[HISS] monoclinic SnPbSTe(010) slab [Cm], 10.7 Å thin film: computed smallest direct gap = 1.153 eV
[mBJ] post-perovskite magnesium metagermanate, Ag on the Mg site (Ag_Mg), 1 of 6 replaced: total magnetization of the cell = 1 μ_B, maximum local spin moment = 0.506 μ_B
[MACE-MPA-0 (machine-learned potential)] monoclinic Zn₂Ag₂TeO₆ [C2/m]: Voigt–Reuss–Hill shear modulus = 22.45 GPa, VRH Young's modulus = 60.55 GPa, Voigt-Reuss-Hill Poisson ratio ν_VRH = 0.349, longitudinal sound velocity v_l (polycrystalline) = 4.087 km s⁻¹, aggregate shear-wave velocity V_S = 1.969 km s⁻¹, Debye temperature from elastic constants = 268.0 K
[GAM] hexagonal GaV₂C [P6₃/mmc] (remark: doubtful: it includes the strain energy of another functional's geometry): ΔE_f = -0.35 eV/atom
[r2SCAN] Cs2ThI6 [P-3m1], (10-10) surface, 7.2 Å film: IP = 5.83 eV
[HSE06] cubic NbCrBa₂O₆ [Fm-3m], Zn on the Cr site (Zn_Cr), 1 of 4 replaced (remark: not the ground state): computed maximum gap around the Fermi energy = 3.219 eV, computed HOMO-LUMO gap = 0.000 eV, total magnetization of the cell = 8 μ_B, maximum local spin moment = 2.467 μ_B
[PBEsol] CaAg2IrF8 [P2/m], neutral Ag vacancy, 36-atom cell, from the pure elements: defect formation enthalpy ΔH_f = 0.13 eV
[PBEsol] PtOF₂, Se on the F site (Se_F) (2-fold site) in a sheet, 1 of 16 replaced: total magnetization of the cell = 0.999 μ_B, maximum local spin moment = 0.408 μ_B
[PBEsol] NaZr2AsTe2 [R-3m]: mean density of states in a window of roughly ±0.4 eV centred on E_F = 0.306 states/eV per atom
[r2SCAN] trigonal Ga₉Au₁₀Zn₂Sb₉ [P31m], near configuration (remark: doubtful: the reference from which the result counts may be unsound): pairwise interaction energy ΔE_int (positive = repulsive) = -0.159 eV
[HSE06+D3(BJ)] trigonal tin sesquiselenide (Sn₂Se₃) [P-3m1]: mean density of states in a window of roughly ±0.2 eV centred on E_F = 0.309 states/eV per atom
[PBEsol] Mg2ScCu [P4mm], neutral Cu-on-Mg antisite (12-fold site), 32-atom cell, from the pure elements: defect formation enthalpy ΔH_f = 0.35 eV